Computed values

[HSE06 hybrid DFT] hexagonal lanthanum oxide in P-3m1, no. 164, fluorine-on-oxygen substitution next to a hafnium-on-lanthanum substitution (F_O–Hf_La), charge -1, spin 1/2, on the O site with 6 La at a mean 2.73 Å, about C1 symmetry, nucleus: La with 7 O at 2.32 to 2.79 Å, 6.68 Å from the atom with the most spin (remark: the cell is far too small for this state; the isotropic part lacks core polarization): ¹³⁹La isotropic hyperfine coupling constant = 21.2 MHz, lanthanum-139 axial hyperfine parameter b (with A∥ = a + 2b) = -0.32 MHz